Simulation summary

1. Au$_3$Pt(11$\bar{2}$0) surface (#187), 7.0 Å thick: HSE06 (remark: doubtful) density of electronic states g(E) within roughly 0.2 eV on either side of the Fermi level 0.329 states/eV per atom
2. SnCuO$_2$ (#99): r2SCAN+D3(BJ) volume per atom 15.9 Å^3/atom
3. BiCa$_2$F (#129): HSEsol+SOC calculated energy gap 0.97 eV
4. tin arsenide, thin film exposing the (10$\bar{1}$0) face, thickness t ≈ 10 Å: PBEsol a-axis lattice constant 3.958 Å, cell length b 6.995 Å, average distance from each atom to its closest neighbor 2.815 Å, height difference Δz between the highest and lowest atoms 9.131 Å